formula  space group  case  theory  remark  result
tetragonal SrTiO3  -  Rh_Ti, M_tot = 3 μ_B at q = +2, M_tot = 2 μ_B at q = +1  HISS  depends on the cell's size; may include a distortion of the host itself; such values missed their lab check  vertical luminescence energy for conduction-band electron capture, initial defect charge +2 2.59 eV; vertical photoionisation energy for hole release from charge state +2 1.47 eV
β-Si3N4  No. 176  Ta_i, overall spin moment 0 μB when the defect charge is -1, 1 μB when it is -2, metastable arrangement when it is -1  DD-r2SCAN  one charge is never the lowest (negative U); a lower electronic state was found; the same atoms are lower as another defect; such barriers missed their lab check, and real ones can be far lower  height of the crossing point above the initial-state minimum in the configuration coordinate diagram, electron capture at q = -1 1.56 eV; Marcus electron-capture barrier, q = -1 1.41 eV
HCO on Mo(321) precovered with 1.2 ethylbenzene molecules per nm²  -  1.67 nm² cell, PhEt: ethylbenzene  rev-vdW-DF2  -  net atoms-in-molecules (AIM) charge of the adsorbate -1.20 e; Δφ on adsorption 0.15 eV; highest-frequency harmonic mode of the adsorbate 2930 cm-1
Si  -  S_Si, uncharged defects, concentration 1×10^20 cm^-3  HSE06 (partly with r2SCAN force constants) + T-matrix and Boltzmann transport  the same calculation in r2SCAN missed its lab check; rough, as its electronic state depends on the k-points; the force constants are rough  mean phonon-defect scattering rate τ⁻¹ at 1 THz from the force-constant perturbation V_K alone 1.3 ns⁻¹; mean phonon-defect scattering rate τ⁻¹ at 1.5 THz from the force-constant perturbation V_K alone 9.6 ns⁻¹; mean phonon-defect scattering rate τ⁻¹ at 2 THz from the force-constant perturbation V_K alone 59 ns⁻¹; mean phonon-defect scattering rate τ⁻¹ at 3 THz from the force-constant perturbation V_K alone 250 ns⁻¹; mean phonon-defect scattering rate τ⁻¹ at 4 THz from the force-constant perturbation V_K alone 130 ns⁻¹; mean phonon-defect scattering rate τ⁻¹ at 6 THz from the force-constant perturbation V_K alone 120 ns⁻¹
α-cristobalite SiO2(101) with a single-silanol density of 4.9 nm⁻²  -  band of the bend of OH bonded to Si (mixed with the Si-O stretch of OH bonded to Si; motion of the slab's own bonds; the higher in wavenumber of 2 such; one mode per cell) at the reacting site after the step O-H* + MoOCl4 → O-MoOCl3* + HCl, simulation cell of 1.6 nm²  DFT-PBEsol  such values missed their lab check in r2SCAN+rVV10; the product may have lower forms  harmonic frequency ω 942 cm-1
monoclinic HfO2  -  nearest-neighbor Lu_Hf–Zr_Hf pair, charge 0, spin 1/2, about C1 symmetry, nucleus: Hf with 7 O at 2.04 to 2.20 Å, 2.11 Å from the atom with the most spin  PBEsol on HSE06 geometries  the isotropic part lacks core polarization  isotropic hyperfine coupling constant of ¹⁷⁷Hf -13.1 MHz; dipolar ¹⁷⁷Hf hyperfine coupling constant T (A∥ = a_iso + 2T) -0.36 MHz
bare rhodium (111) substrate  -  band of the antisymmetric Mo-F stretch of F bonded to Mo and Rh (the lower in wavenumber of 2 such; one mode per cell) at the reacting site after the step MoF6 → MoF5* + F*, simulation cell of 1.0 nm²  rev-vdW-DF2  the product may have lower forms  bond length averaged over the stretching bonds 2.035 angstrom
a-InGaZnO (In:Ga:Zn = 2:1:3)  -  O atom (bonded to 1 In and 3 Zn; 3.39 Å from the defect) at an O vacancy (charge +2; the missing O was bonded to 2 In and 2 Zn; nearest metals In at 2.4 Å, In at 2.4 Å, Zn at 2.6 Å, Zn at 3.4 Å and Zn at 3.5 Å)  LAK on r2SCAN geometries  such values missed their lab check; a learned potential made the glass  NQCC C_Q for ¹⁷O 1.69 MHz